formula	space group	method	remark	net moment [μB per atom]
InSbTe<sub>2</sub>	R3m	r2SCAN	-	0.00
Th<sub>3</sub>C<sub>2</sub>O	Immm	r2SCAN+rVV10	-	0.00
Ti<sub>2</sub>AlB<sub>2</sub>	Cmmm	r2SCAN	-	0.00
V<sub>2</sub>O<sub>3</sub>(SeO<sub>4</sub>)<sub>2</sub>	C2/c	r2SCAN+rVV10	-	0.00
KNa<sub>2</sub>Sb	Fm-3m	r2SCAN	-	0.00
AgCu<sub>2</sub>PS<sub>4</sub>	Pmn2<sub>1</sub>	HSE06	-	0.00
Y<sub>5</sub>S<sub>6</sub>	C2/m	r2SCAN+rVV10	-	0.00
LaPN2	C2/c	HSE06	-	0.00
RaCa2O3	P-3m1	r2SCAN	-	0.00
LiMgCr<sub>4</sub>Se<sub>8</sub>	F-43m	r2SCAN	-	0.79
Gd3AsS2	P-3m1	r2SCAN+rVV10	-	0.00
TiNb<sub>2</sub>O<sub>6</sub>	P4<sub>2</sub>nm	r2SCAN	-	0.00
LiCuIn2Se4	I-4	r2SCAN+rVV10	-	0.00
Sc<sub>4</sub>GaS<sub>3</sub>	C2/m	r2SCAN	-	0.00
Hf<sub>4</sub>MoN<sub>4</sub>	I4/m	r2SCAN	-	0.00
PtIrO<sub>4</sub>	Cmmm	r2SCAN	the magnetic order is undecided	0.00